First-principles data

DFT (PBEsol) predicts that Ca5MgGa2 (Fmmm) has a density of states within about 0.4 eV of the Fermi level of 0.915 states/eV per atom.

DFT (PBEsol) predicts that HfFe$_{2}$PbO$_{6}$(010) surface (Pmn2$_{1}$, No. 31) (11.1 Å film) (remark: not the ground state; doubtful) has a work function of 4.46 eV.

DFT (PBEsol) predicts that a neutral vacant Sb site in Pd$_{4}$YSb$_{2}$ (P4$_{2}$/mnm, No. 136) (28-atom cell, from the pure elements) has a formation energy of 2.10 eV.

HSE06 hybrid DFT predicts that the (0001) surface of Cu3In2 (P-3m1) (21.5 Å film) has a work function of 3.91 eV.

DFT (PBEsol) predicts that Ni$_{3}$Pd(10$\bar{1}$0) surface (R$\bar{3}$m, No. 166) (5.9 Å film) has a mean distance to the nearest neighbour of 2.411 Å, a distance between the film's outermost nuclei of 5.228 Å and a shortest distance between two atoms of 2.359 Å.

DFT-LDA gives Sn substituting for Ge (site 2 of 5) in Si6CGe5 (Pm) (1 in 20) a density of states within about 0.4 eV of the Fermi level of 0.082 states/eV per atom.

r2SCAN meta-GGA gives Ti-site Zr in TiHfGe$_{4}$ (C2/m, No. 12) (1 in 6) a lattice constant a of 9.668 Å, a lattice constant b of 3.188 Å, a lattice constant c of 7.187 Å, a mean distance from the doped site to its 12 nearest neighbours of 2.946 Å and a change in volume per atom of 1.268 %.

DFT (PBEsol) gives NbHf$_{3}$C$_{2}$Si$_{2}$ (P3m1, No. 156) a formation energy of -0.80 eV per atom.

r2SCAN meta-GGA gives AlTaTi(10$\bar{1}$0) surface (P6$_{3}$/mmc, No. 194) (7.9 Å film) a density of states within about 0.2 eV of the Fermi level of 0.840 states/eV per atom.

CAM-B3LYP predicts that a neutral Ge antisite on the Zn site (4-fold site) in Zn$_{2}$GeSiN$_{4}$ (Pm, No. 6) (32-atom cell) (remark: doubtful) has a computed widest gap near the Fermi level of 3.877 eV.

EV93 predicts that In$_{4}$CuPd(100) surface (I422, No. 97) (13.2 Å film) has a work function of 3.60 eV.

SevenNet-l3i5 (machine-learned potential) predicts that F substituting for N (next to 4 Hf, 1 Nb and 1 Zr) in HfZr3NbN5 (I4mm) (1 in 25) has a substitution energy of -0.15 eV.

DFT (PBEsol) predicts that a (110) slab of AlDy (about 10 Å thick) has a magnetic moment of 2.37 μB per atom.

TASK predicts that Al-site Hg (site 4 of 4) in Al$_{4}$Ga$_{2}$P$_{3}$As$_{3}$ (P3m1, No. 156) (1 in 16) (remark: doubtful: the moment doesn't fit the electron count, so bands are partly filled on this k-mesh) has a net spin moment of the cell of 0.559 μB and a largest spin moment on one atom of 0.069 μB.

r2SCAN-L gives Ir$_{2}$In$_{2}$O$_{7}$ (Fd$\bar{3}$m, No. 227) a volume of 11.6 Å³ per atom.

rev-vdW-DF2 predicts that a sheet of Cu2STe (P4mm) (4 layers) (remark: doubtful) has a work function of 6.28 eV.